First-principles data

Task: estimate the r2SCANh result for Al2PAs (P3m1) (-2.4% biaxial strain in the (0001) plane).
Answer: mean atomic volume 21 Å^3/atom